We ran PET-OMat-S (machine-learned potential) on HfZr3Pt2 (P4mm, no. 99) and found that its shear modulus (Hill average) is 50.19 GPa, its Young's modulus (Hill average) is 134.5 GPa, its elastic constant C11 is 218.8 GPa, its elastic constant C12 is 121.7 GPa, its elastic constant C13 is 112.4 GPa and its elastic constant C33 is 154.0 GPa.

We ran PET-OMAD-S (machine-learned potential) on Zr2InN (R3m, no. 160) and found that its volume is 17 Å³/atom.